Simulation summary

CdSe(10-10) covered by NbGe₂
functional: r2SCAN with HSE06 band edges
remark: this method failed a lab check: a barrier's change between two contacts on one III–V crystal; this method failed a lab check: a barrier's change between two nitrides or other such compounds on Si or Ge
electron injection barrier: -0.28 eV
hole injection barrier: 1.70 eV

cubic ZnAl₂O₄(100) on a tetragonal Ba₂SnO₄(001) substrate
functional: r2SCAN+rVV10 with HSE06 band edges
hole barrier from ZnAl₂O₄ into Ba₂SnO₄: -2.19 eV
electron barrier from Ba₂SnO₄ into ZnAl₂O₄: -0.57 eV

monoclinic HfZrO₄(001) [ferroelectric hafnia (100)] with a fcc Cu(100) overlayer
functional: r2SCAN+rVV10
remark: this method failed a lab check: work of separation
interfacial work of separation: 1.16 J m-2

C2/m Pt3Si(10-1) on Fm-3m MgS(100)
functional: r2SCAN+rVV10 with HSE06 band edges
remark: this method failed a lab check: a barrier's change between two metals on one substrate
electron injection barrier: 1.90 eV
hole injection barrier: 1.93 eV

tetragonal BaTe₂(112) with a tetragonal InGaP₂(100) [zincblende (110)] overlayer
functional: r2SCAN+rVV10
interfacial work of separation: 0.75 J m-2
closest atomic contact across the interface: 2.53 Å
interface dipole Δ: 0.72 eV

monoclinic TaSb₂(20-1) with a cubic LuPd(110) overlayer
functional: r2SCAN+rVV10
interfacial work of separation: 2.12 J m-2
closest atomic contact across the interface: 2.69 Å
work function of LuPd minus that of TaSb₂: -1.40 eV

LaAl0.25Sc0.75O3/Ba0.5Sr0.5TiO3 on Ba0.5Sr0.5TiO3(001)
functional: a dielectric-dependent hybrid + spin-orbit coupling
hole barrier from LaAl₀.₂₅Sc₀.₇₅O₃ into Ba₀.₅Sr₀.₅TiO₃: -0.298 eV
theoretical energy gap of LaAl₀.₂₅Sc₀.₇₅O₃: 6.302 eV
theoretical energy gap of Ba₀.₅Sr₀.₅TiO₃: 3.286 eV

cubic ScPt(110) with a tetragonal WSi₂(001) overlayer
functional: r2SCAN+rVV10
interfacial work of separation: 3.52 J m-2
closest atomic contact across the interface: 2.39 Å
work function of WSi₂ minus that of ScPt: 0.97 eV

4H SiC(10-10) with an orthorhombic Nb₂C(100) overlayer
functional: r2SCAN+rVV10
closest atomic contact across the interface: 2.02 Å
interface dipole Δ: -1.52 eV

As_(Ge,Si) at the CoSi₂(001)/Si₀.₅Ge₀.₅(001) interface, 1.62×10¹⁴ cm⁻²
functional: DFT-r2SCAN
remark: a nearly equal site gives another shift; the contact is strongly strained; an idealized interface; this method failed its lab check
relative energy when substituting for Si in the first CoSi₂ atomic layer (main interface site = 0): 0.00 eV
site energy when replacing silicon in the interior of CoSi₂, with the main interface site taken as zero: 0.71 eV

In(101) on SiO2(001) (α-cristobalite structure)
functional: r2SCAN+rVV10 with HSE06 band edges
electron injection barrier: 3.09 eV

a-Al₂O₃/crystalline W₃Pt interface, with 2 interfacial O atoms per nm²
functional: DFT-r2SCAN
remark: a learned potential made the glass
separated-electrode WF: 4.975 eV
work of separation with slabs frozen at the interface geometry: 2.660 J m-2

TiAl(101)–Sc₂O₃(110) (bixbyite type) interface
functional: r2SCAN+rVV10 with HSE06 band edges
electron injection barrier: 1.17 eV

rhombohedral Ga₂O₃(01-12) on an orthorhombic MgTi₂O₅(110) substrate
functional: r2SCAN+rVV10 with HSE06 band edges
hole barrier from Ga₂O₃ into MgTi₂O₅: 0.15 eV
electron barrier from MgTi₂O₅ into Ga₂O₃: 0.34 eV

Si(110) covered by CoSi₂, with Pd segregation
functional: DFT-r2SCAN
interfacial energy γ: 0.69 J m-2

Ga₂AsP(110) covered by BePd
functional: DFT-r2SCAN
interfacial energy γ: 0.97 J m-2

AlGaAs₂(001) covered by VNi₂Ga
functional: DFT-r2SCAN
interfacial energy γ: 0.50 J m-2

cubic AgSbF₆(100) with a hexagonal AlN(10-10) overlayer
functional: r2SCAN+rVV10
interfacial work of separation: 1.12 J m-2
closest atomic contact across the interface: 1.94 Å
interface dipole Δ: 0.53 eV

HgₓMg₁₋ₓTe (x = 0.375)/ZnₓCd₁₋ₓTe (x = 0.25) heterojunction, coherently strained to (001)-oriented Zn₀.₂₅Cd₀.₇₅Te
functional: HSE06 + spin-orbit coupling
electron barrier from Hg₀.₃₇₅Mg₀.₆₂₅Te into Zn₀.₂₅Cd₀.₇₅Te: 0.103 eV
hole barrier from Hg₀.₃₇₅Mg₀.₆₂₅Te into Zn₀.₂₅Cd₀.₇₅Te: -0.180 eV
theoretical energy gap of Hg₀.₃₇₅Mg₀.₆₂₅Te: 1.452 eV
theoretical energy gap of Zn₀.₂₅Cd₀.₇₅Te: 1.375 eV

C2/c Nb2O5(111) on I41/a CaZnF4(112)
functional: r2SCAN+rVV10
interfacial work of separation: 1.24 J m-2
closest atomic contact across the interface: 2.05 Å
interface dipole Δ: 0.22 eV

Cu(001) on LiGaO2(010) (β-NaFeO2 structure)
functional: r2SCAN+rVV10 with HSE06 band edges
electron injection barrier: 1.68 eV

AlGaN₂(000-1) covered by ZrIr₂
functional: DFT-r2SCAN
interfacial energy γ: 1.12 J m-2

GaN(10-10) covered by Ni₅Ga₃
functional: r2SCAN with HSE06 band edges
remark: this method failed its lab check
electron injection barrier: 1.32 eV
hole injection barrier: 1.83 eV

Pm-3m ZrRh3(100) on Pca21 Bi2MoO6(110)
functional: r2SCAN+rVV10 with HSE06 band edges
remark: this method failed a lab check: a barrier's change between two metals on one substrate
electron injection barrier: 0.30 eV
hole injection barrier: 2.75 eV

monolayer MoSi2N4 on Zn(10-10)
functional: r2SCAN+rVV10
vacuum level change (sheet-covered minus bare surface): -0.331 eV

tetragonal ZnCN₂(100) on a tetragonal KN₃(112) substrate
functional: r2SCAN+rVV10 with HSE06 band edges
hole barrier from ZnCN₂ into KN₃: 0.05 eV
electron barrier from KN₃ into ZnCN₂: -0.55 eV

6H-SiC(0001) covered by LaCu₂
functional: DFT-r2SCAN
interfacial energy γ: 1.27 J m-2

Zn(0001)–AlN(10−10) (wurtzite type) interface
functional: r2SCAN+rVV10 with HSE06 band edges
electron injection barrier: 2.68 eV

F-43m ZnTe(110) on R-3 CaSnO3(01-12)
functional: r2SCAN+rVV10 with HSE06 band edges
hole barrier from ZnTe into CaSnO₃: 2.87 eV
electron barrier from CaSnO₃ into ZnTe: 0.10 eV

a-SiO₂/largely crystalline HfO₂ with a mixed LiO_x–SrO_x layer (50% Li, 50% Sr)
functional: DFT-r2SCAN
remark: a learned potential made the glass
ΔVt: -0.884 V
thickness gain: 1.719 Å
formation energy E_f per cation (crystalline oxide reference): -0.987 eV

InSb covered by a-La₀.₇Al₀.₃O₁.₅
functional: DFT-r2SCAN
remark: a learned potential made the glass; this method failed its lab check
insulator mass density ρ: 5.406 g/cc
high-frequency dielectric constant of the insulator: 3.782

Ag(001)–Al₂SiO₅(001) (andalusite type) interface
functional: r2SCAN+rVV10 with HSE06 band edges
electron injection barrier: 3.47 eV